Simulation summary

At the r2SCAN+rVV10 level, MgCu2O3 (Pmmn) shows a formation energy of -1.5 eV atom⁻¹.
At the PBE0 level, Sr9P5N (Cm) shows a theoretical Eg of 2.5 eV.
At the hybrid DFT (HSE06) level, MnPd2Pt (P4/mmm) shows an electronic density of states near the Fermi level (within about 0.2 eV) of 0.464 states/eV per atom, a spin polarisation of the electronic states near the Fermi level of -47.81 %, a polycrystalline shear modulus in the Voigt-Reuss-Hill approximation of 67.02 GPa, a polycrystalline Young's modulus (Hill) of 177.6 GPa, a C11 of 221.7 GPa and a C12 of 132.7 GPa.
At the PET-OMAD-S (machine-learned potential) level, SrAgI3Br3 (P1) shows a highest Γ-point phonon frequency of the simulation cell of 180.0 1/cm.
At the DFT-PBEsol level, RhPdZnAl (P4mm) (at 6 GPa) shows a softest optical mode frequency at q = 0 (negative if unstable) of 135.2 1/cm.
According to revTPSS, Zr4GaO2S (P-6m2) has an electronic density of states near the Fermi level (within about 0.2 eV) of 0.576 states/eV per atom.
According to DFT (LDA), Be2Si2AsP3 (C2) has a me* of 0.32 m0.
At the DFT (r2SCAN) level, Y6PO12 (R-3) shows a softest optical mode frequency at q = 0 (negative if unstable) of 109.3 1/cm.
At the DFT-PBEsol level, Zn4SSeTe2 (R3m) shows a mh* (harmonic average over directions) of 0.203 m0, a polycrystalline shear modulus in the Voigt-Reuss-Hill approximation of 26.56 GPa, a polycrystalline Young's modulus (Hill) of 69.13 GPa, a C11 of 98.33 GPa and a C12 of 38.86 GPa.
According to r2SCAN+SOC, YScGa2 (Amm2) has an electronic density of states near the Fermi level (within about 0.2 eV) of 0.722 states/eV per atom and an average Fermi velocity of 3.007 10⁵ m/s.
At the MS1 level, NaLiPd3O4 (Imm2) (remark: doubtful: the cell and its end members may not have kept one structure) shows an enthalpy of mixing ΔH_mix from the Immm end members Na2Pd3O4 and Li2Pd3O4 of 5.385 meV/atom.
According to DFT (LDA), CaPbCl2I2 (P-1) (remark: doubtful: it includes the strain energy of another functional's geometry) has a formation energy of -1.7 eV atom⁻¹.
At the r2SCAN+SOC level, MgZr2Zn (P4mm) shows an average volume per atom of 20 Å3/atom.
According to DFT-PBEsol, B3P2Sb (Imm2) (ε_[100] = +2.4%, uniaxial) has a maximum first-shell bond length around boron of 2.210 angstrom and a ⟨ε⊥⟩ of -0.314 %.
At the DFT-PBEsol level, W2IrCo (Pmmm) shows a bulk elastic modulus of 334 GPa.
According to DFT-PBEsol, Sn4S7Te (R3m) has a theoretical direct band gap of 0.259 eV.
According to DFT (r2SCAN), In5P2Sb3 (I-4m2) has an average volume per atom of 31 Å3/atom.
At the DD-RSH-CAM level, InGa4PAs4 (R3m) (+0.75% biaxial strain in the (0001) plane) shows a theoretical direct band gap of 0.847 eV.
According to PET-OMat-S (machine-learned potential), La3ScS (Pm-3m) has an average volume per atom of 34 Å3/atom.
According to hybrid DFT (HSE06), pyrite-type GeN2 (Pa-3) has a theoretical Eg of 3.9 eV.
At the DFT (r2SCAN) level, KHfO3 (C2/m) shows a total (electronic + ionic) dielectric constant of 11.
According to MS-B86bl, Sr3Ga2O6 (I4/mmm) has a me* of 0.35 m0.
At the EAM (force field) level, TaAg2 (Cmcm) shows a highest Γ-point phonon frequency of the simulation cell of 175.4 1/cm.
According to DFT (LDA), VSCl (C2/m) (remark: doubtful: it includes the strain energy of another functional's geometry) has a formation energy of -1.3 eV atom⁻¹.
At the DFT-PBEsol level, Mg3Zn3SiO8 (C2/m) shows a me* of 0.30 m0.
According to PET-OMat-S (machine-learned potential), Cs4Au2SbAs (Amm2) has a polycrystalline shear modulus in the Voigt-Reuss-Hill approximation of 4.00 GPa, a polycrystalline Young's modulus (Hill) of 10.91 GPa, a polycrystalline Poisson's ratio ν (Hill average) of 0.365, a polycrystalline longitudinal sound velocity of 1.829 km/s, a transverse wave speed cT in a polycrystalline solid of 0.843 km/s and a Debye temperature (elastic) of 81.72 K.
At the DFT (r2SCAN) level, Cs2SrOsO6 (Fm-3m) shows an average volume per atom of 17 Å3/atom.
At the DFT-PBEsol level, Ta2Ti3CN4 (P3m1) shows a bulk elastic modulus of 292 GPa.
At the DFT (r2SCAN) level, MgHg3S2Te2 (Pm) (-0.8% biaxial strain in the (001) plane) shows a softest optical mode frequency at q = 0 (negative if unstable) of 11.35 1/cm.
According to MGGAC, VMoNbS6 (Cm) has an electronic density of states near the Fermi level (within about 0.2 eV) of 0.359 states/eV per atom.
According to MACE-MPA-0 (machine-learned potential), MgCdZn5S7 (R3m) (remark: without LO-TO splitting) has a maximum zone-center phonon frequency (no LO-TO splitting) of 367 1/cm.
According to DFT-PBEsol, VGeO4 (I-4) (ε_[001] = -2%, uniaxial) has a softest optical mode frequency at q = 0 (negative if unstable) of 118.8 1/cm.